[r²SCAN] Ca2(AsO4)Cl [Pbcm] (remark: without LO-TO splitting): highest Γ-point phonon frequency = 877 cm⁻¹
[r²SCAN] Rb₂RuO₄ [#62] (remark: has imaginary modes; without LO-TO splitting): highest Γ-point phonon frequency = 853 cm⁻¹